Computed values

| compound | space group | method | density [g cm⁻³] | signed distance to the hull of all other phases (positive above) [meV per atom] | crystal binding energy relative to isolated atoms [eV/atom] | density of states at the Fermi level [per eV per atom] |
|---|---|---|---|---|---|---|
| Mo6Co7 | R-3m | DFT-r2SCAN | 9.84 | 83 | 5.06 | 0.86 |